{"formula": "CdZn5Se6", "sg": "P3m1", "xc": "DFT (PBEsol)", "lowest optical phonon at the zone centre (negative if imaginary) [cm⁻¹]": 27.65}
{"formula": "ScAlCO", "sg": "P63mc", "case": "+0.8% uniaxial strain along [1-100]", "xc": "PET-MAD-S 1.6 (machine-learned potential)", "energy relative to the unstrained cell [meV/atom]": 0.724, "uniaxial stress, positive in tension [GPa]": 2.406}
{"formula": "BeCu2SiS4", "sg": "I-42m", "case": "+2% biaxial strain in the (100) plane", "xc": "DFT (r2SCAN)", "energy relative to the unstrained cell [meV/atom]": 5.016, "mean in-plane stress, positive in tension [GPa]": 2.373}
{"formula": "In2RhSc3", "sg": "P4/mmm", "xc": "MACE-MPA-0 (machine-learned potential)", "shear modulus (Hill average) [GPa]": 32.75, "Young's modulus (Hill average) [GPa]": 85.39, "elastic constant C11 [GPa]": 116.5, "elastic constant C12 [GPa]": 40.72, "elastic constant C13 [GPa]": 64.78, "elastic constant C33 [GPa]": 80.85}
{"formula": "WKCsO2F4", "sg": "Cm", "xc": "DFT (r2SCAN)", "remark": "doubtful", "mean electron mass [m_e]": 6.38}
{"formula": "NiCoTe2O2", "sg": "P4mm", "case": "ε_biax = +1.2% in the (001) plane", "xc": "DFT (r2SCAN)", "remark": "doubtful", "lowest optical phonon at the zone centre (negative if imaginary) [cm⁻¹]": -37.56}
{"formula": "GaNaGeO4", "sg": "I-4", "xc": "DFT (PBEsol)", "volume [Å³/atom]": 14.3}
{"formula": "GaBa", "sg": "R-3m", "case": "under uniaxial strain of +1.5% in the [11-20] direction", "xc": "PET-OMat-S (machine-learned potential)", "volume [Å³/atom]": 40.8}
{"formula": "KBa2BiO5", "sg": "Immm", "case": "-3% biaxial strain in the (010) plane", "xc": "DFT (PBEsol)", "calculated smallest direct gap [eV]": 1.826}
{"formula": "RhTiHf2", "sg": "P4/mmm", "case": "fixed Hf2MnRh cell", "xc": "DFT (r2SCAN)", "remark": "without LO-TO splitting", "top optical phonon [cm-1]": 277}
{"formula": "Ga4P3Sb", "sg": "I-42m", "case": "fixed In4P3Sb cell", "xc": "hybrid DFT (HSE06)", "calculated smallest direct gap [eV]": 0.188}
{"formula": "AlGaNP", "sg": "P3m1", "case": "under uniaxial strain of -1.5% in the [11-20] direction", "xc": "DFT (r2SCAN)", "lowest optical phonon at the zone centre (negative if imaginary) [cm⁻¹]": 72.79}
{"formula": "InNaS2", "sg": "R-3m", "xc": "DFT (r2SCAN)", "calculated band gap [eV]": 2.31, "lab value": "band gap 2.3 eV"}
{"formula": "InCu4La", "sg": "F-43m", "xc": "WC", "bulk modulus [GPa]": 105}
{"formula": "Ga2InP3", "sg": "I-4m2", "case": "ε_biax = +1.5% in the (001) plane", "xc": "AM05", "calculated smallest direct gap [eV]": 1.100}
{"formula": "PtCoSe4", "sg": "P2/m", "case": "under uniaxial strain of -3% in the [010] direction", "xc": "r2SCAN+rVV10", "volume [Å³/atom]": 18.9}
{"formula": "PbCs2F6", "sg": "P-3m1", "xc": "DFT (LDA)", "mean electron mass [m_e]": 0.83}
{"formula": "Ga2Ta2ScHf", "sg": "Imma", "xc": "DFT (r2SCAN)", "density [g/cm³]": 10.59, "mean distance to the nearest neighbour [Å]": 2.795, "lattice constant a [Å]": 5.525, "lattice constant b [Å]": 5.531, "lattice constant c [Å]": 14.88, "mean distance from Sc to its 9 nearest neighbours [Å]": 3.011}
{"formula": "SiTe", "sg": "Cmc21", "case": "ε_biax = -1% in the (010) plane", "xc": "GW (G₀W₀@r2SCAN)", "calculated smallest direct gap [eV]": 1.225}
{"formula": "Cu2MgSrGe2", "sg": "P-3m1", "xc": "DFT (PBEsol)", "remark": "without LO-TO splitting", "top optical phonon [cm-1]": 263}
{"formula": "GaAl3AsP2Sb", "sg": "Amm2", "xc": "DFT (r2SCAN)", "mean electron mass [m_e]": 0.14}
{"formula": "Hf3S4Se2", "sg": "Cm", "xc": "r2SCAN+rVV10", "remark": "doubtful", "mean electron mass [m_e]": 0.58}
{"formula": "AlNi5As", "sg": "P4/mmm", "xc": "BEEF-vdW", "density of states within about 0.2 eV of the Fermi level [states/eV per atom]": 0.229}
{"formula": "Li2CsSb", "sg": "Pmmn", "xc": "r2SCAN+D3(BJ)", "remark": "doubtful", "mean electronic relative permittivity": 5.695, "long-wavelength refractive index (mean over directions)": 2.386}
{"formula": "W2GeC", "sg": "P63/mmc", "case": "on the lattice of Nb2GeC", "xc": "vdW-DF2", "density of states within about 0.2 eV of the Fermi level [states/eV per atom]": 0.642}
{"formula": "ZrHf2CN2", "sg": "P3m1", "xc": "SCAN+rVV10", "energy of formation [eV/atom]": -1.76}
{"formula": "Ba2Ag2SeTeF2", "sg": "P4mm", "case": "+3% biaxial strain in the (100) plane, other dimensions held", "xc": "hybrid DFT (HSE06)", "calculated band gap [eV]": 1.93}
{"formula": "Sn2PtPdS8", "sg": "P-1", "xc": "PET-OMAD-S+D3(BJ) (machine-learned potential)", "bulk modulus [GPa]": 60}
{"formula": "ScKC2O6", "sg": "R-3", "xc": "DFT (r2SCAN)", "remark": "without LO-TO splitting", "top optical phonon [cm-1]": 1427}
{"formula": "tetragonal NbSrO3", "xc": "AM05", "density of states within about 0.2 eV of the Fermi level [states/eV per atom]": 0.264}
{"formula": "Ag2RhCoTe8", "sg": "C2/m", "xc": "DFT (PBEsol)", "density of states within about 0.4 eV of the Fermi level [states/eV per atom]": 0.470, "shear modulus (Hill average) [GPa]": 25.27, "Young's modulus (Hill average) [GPa]": 63.38, "highest zone-centre vibration of the computed cell [cm⁻¹]": 245.0, "energy of mixing from RhAgTe4 and CoAgTe4 in the P2/m structure [meV/atom]": -0.068, "Poisson's ratio (Hill average)": 0.254}
{"formula": "Zn5S4Se", "sg": "R3m", "xc": "DFT (PBEsol)", "hole mass (harmonic mean over directions) [m_e]": 0.377, "shear modulus (Hill average) [GPa]": 33.36, "Young's modulus (Hill average) [GPa]": 87.24, "elastic constant C11 [GPa]": 128.7, "elastic constant C12 [GPa]": 53.07}